When the reaction MoCl5 → MoCl4* + Cl* (opening one of the surface's Si-Si bonds) on Si(100)-(2×1) with H-Si-Si-H surface dimers (one H per dimer atom) (1.18 nm² cell) is calculated with r2SCAN+rVV10, the length of the new Mo-Si bond in the product is 2.47 Å and the length of the new Cl-Si bond in the product is 2.07 Å.